crystal; space group; system; theory; result
Mg2RhAu3Zn10; Cm, #8; -; HSE06; DOS within ~0.4 eV of EF 0.272 states/eV per atom
LaCoNiGa5; C2/m, #12; -; PBEsol; "DOS within ~0.4 eV of EF 0.411 states/eV per atom; maximum phonon frequency at Γ (simulation cell) 344.9 cm⁻¹; relative energy E_rel (reference: Imm2 ordering) -1.995 meV per atom"
La6TiNbBi10; P-31m, #162; +0.5% biaxial strain in the (0001) plane; r2SCAN; DOS within ~0.4 eV of EF 0.517 states/eV per atom
AuSbAs; P2_13, #198; at 1 GPa; HSE06; DOS within ~0.4 eV of EF 0.337 states/eV per atom
ZrMoSi; Pnma, #62; -; GAM; DOS within ~0.4 eV of EF 0.474 states/eV per atom
Ca4Al4P4CN3; I4mm, #107; on the lattice of Ca4Fe4P4CN3; r2SCAN; DOS within ~0.4 eV of EF 0.269 states/eV per atom
Co6InO8; Fm-3m, #225; -; LDA; "DOS within ~0.4 eV of EF 1.125 states/eV per atom; spin polarization near the Fermi level -91.62 %; largest on-site spin moment 1.113 μB"
NbPdSi; Pnma, #62; +1% biaxial strain in the (001) plane; r2SCAN; "DOS within ~0.4 eV of EF 0.526 states/eV per atom; energy relative to the unstrained structure 2.988 meV per atom; average in-plane stress (tensile positive) 3.200 GPa"